Simulation summary

N2O adsorbed on Mo(110) precovered with 1.8 CH2CHCHCH2 per nm², 1.12 nm² cell by rev-vdW-DF2 (remark: the layer rearranges into a higher form than its reference, and a lower one may exist; an adsorbed state may be short-lived; it may split as it lands; the layer has a lower arrangement that the search missed) -> smallest bond length between N of the adsorbate and Mo of the surface 2.06 angstrom, smallest bond length between O of the adsorbate and Mo of the surface 1.99 angstrom, adsorbate N–N bond length 1.35 angstrom, d_N–O of the adsorbed species 1.48 angstrom